With SCAN, we obtain for Na₂HgBr₂Cl₂ (space group Cmmm, no. 65) (remark: doubtful: the cell and its end members may not have kept one structure) an energy of mixing from Na2HgBr4 and Na2HgCl4 in the Cmmm structure of -14.55 meV/atom.